Simulation summary

Na2Mg(CO3)2 [R-3, no. 148] by DD-RSH-CAM -> computed band gap 10.03 eV
lithium disulfide (Li2S2) [I4/mcm, no. 140] by r2SCANh -> computed least direct gap 3.28 eV, density 1.57 g/cm³, energy above competing phases 142 meV/atom
W2IrB6 [Cmcm] by r2SCAN meta-GGA -> net moment 0.00 μB per atom
lutetium silver copper selenide Lu2AgCuSe4 [P2/m, no. 10] by r2SCAN meta-GGA -> volume 22.7 Å³ per atom
scandium tin boride Sc3SnB5 [P-6m2, no. 187] by DFT (PBE) -> volume 12.3 Å³ per atom
Rb2SiAs2 [Ibam, no. 72] by r2SCAN meta-GGA -> volume 32.5 Å³ per atom
Cr3TeIBr6 [P3m1, no. 156] by HSE06 hybrid DFT -> computed band gap 2.11 eV
intermetallic URuRhZn [P4/nmm, no. 129] by r2SCAN meta-GGA -> net moment 0.42 μB per atom